[optPBE-vdW] orthorhombic Mg2Ir2Al (space group Immm), (100) facet, 5.8 Å slab: mean density of states in a window of roughly ±0.2 eV centred on EF = 0.846 states/eV per atom
[PBEsol+DMFT] monoclinic Co2IrPtAl12 (space group Pm): maximum dynamically screened moment of a d shell in the paramagnetic state = 0.573 μB, largest instantaneous d-shell magnetic moment = 1.526 μB, quasiparticle mass enhancement 1/Z = 1.527
[optB88-vdW] hexagonal CaPt4Al6 (space group P-6m2), mercury at the aluminum position (HgAl) (5-fold site), 1 out of 18: mean density of states in a window of roughly ±0.4 eV centred on EF = 0.352 states/eV per atom
[SOGGA] ε-ditungsten carbide, selenium at the carbon position (SeC) (site 1 of 2), 1 out of 9: mean density of states in a window of roughly ±0.4 eV centred on EF = 0.538 states/eV per atom
[r2SCAN] orthorhombic La2CuGa4Al3 (space group C222), indium at the aluminum position (InAl) (5-fold site), 1 out of 9: substitution energy = 0.33 eV
[HSEsol] orthorhombic TiMo6 (space group Fmmm), (100) facet, 7.8 Å slab: mean density of states in a window of roughly ±0.2 eV centred on EF = 0.714 states/eV per atom
[rev-vdW-DF2] monoclinic Hf2Ta4C5 (space group C2/m), boron at the carbon position (BC) (next to 6 Hf), 1 out of 15 (remark: doubtful: it includes the strain energy of another functional's geometry): substitution energy = 0.58 eV
[PBEsol] Pt7ZnCu (space group P312): volume = 14.5 A^3/atom
[PBEsol] orthorhombic ordered KAuSe0.25S1.75 (space group Imm2): conduction-band effective mass = 0.65 m0
[LDA] monoclinic ordered Hf0.5Ti0.5Se2 (space group P2/m) (remark: doubtful: it includes the strain energy of another functional's geometry): energy of mixing ΔE_mix (reference states: HfSe2 and TiSe2, both in space group P-3m1) = 19.14 meV per atom
[PBEsol] tetragonal Pd2NiAu (space group P4/mmm): mean density of states in a window of roughly ±0.2 eV centred on EF = 1.114 states/eV per atom, average band velocity magnitude at EF = 2.805 10⁵ m/s, spin polarization ratio near the Fermi energy = -67.02 %, VRH shear modulus G = 58.31 GPa, isotropic Young's modulus in the Voigt–Reuss–Hill (VRH) scheme = 159.2 GPa, C11 = 272.2 GPa
[HSEsol] HfCu2 (space group P6/mmm), (10-11) surface, 20.1 Å film: E_vac − EF = 4.17 eV
[SOGGA11] cubic triiron aluminide (space group Fm-3m), antimony at the iron position (SbFe) (next to 8 Fe), 1 out of 24: mean density of states in a window of roughly ±0.4 eV centred on EF = 1.104 states/eV per atom, spin polarization ratio near the Fermi energy = 29.26 %, total spin moment per cell = 22.67 μB, max. atomic spin moment ms = 2.335 μB
[r2SCAN+rVV10] triclinic MnAs2F12 (space group P-1), nanosheet, thickness 1 layer: valence band maximum below the vacuum level = 8.56 eV
[r2SCAN] Ta2RuN3 (space group P-62m), (10-10) surface, 17.7 Å film: surface formation energy = 3.22 J m-2
[LDA] Ga2Al3N3P2 (space group R3m): mean density of states in a window of roughly ±0.4 eV centred on EF = 0.086 states/eV per atom
[rev-vdW-DF2] monoclinic NbW3Se5Te3 (space group Cm), neutral tellurium vacancy (VTe) (site 3 of 3), 24-site supercell, all Δμ = 0 relative to the elemental phases (remark: doubtful: it includes the strain energy of another functional's geometry): energy of formation = 2.25 eV
[r2SCANh] ScGeNbO6 (space group P42nm), Fe substituting for Ge, 25% Fe: computed largest energy gap near the Fermi level = 1.338 eV, computed E_gap (HOMO-LUMO) = 1.338 eV, total spin moment per cell = 4 μB, max. atomic spin moment ms = 3.401 μB
[LDA] Li3SbS4 (space group I-42m), W substituting for Sb, 1 in 8 (remark: doubtful: the moment doesn't fit the electron count, so bands are partly filled on this k-mesh): computed largest energy gap near the Fermi level = 1.951 eV, computed E_gap (HOMO-LUMO) = 0.000 eV
[r2SCAN+D3(BJ)-ATM] Ti5V2C3 (space group R-3m), O substituting for C (site 1 of 2), 1 in 12 (remark: doubtful: the cells may differ in a second way, such as a distortion that only some of them made, so their differences needn't come from the stated change): substitution energy = -4.40 eV
[r2SCAN+D3(BJ)-ATM] YOCl (space group R-3m), F substituting for O, 1 in 8: total spin moment per cell = 1 μB, max. atomic spin moment ms = 0.040 μB
[LDA] zinc-blende GaBi (space group F-43m): volume = 31.2 A^3/atom
[OFR2] A15 Nb3Sn (space group Pm-3n): mean density of states in a window of roughly ±0.4 eV centred on EF = 1.154 states/eV per atom
[vdW-DF] monoclinic WInO4 (space group P21/c): mean density of states in a window of roughly ±0.4 eV centred on EF = 0.392 states/eV per atom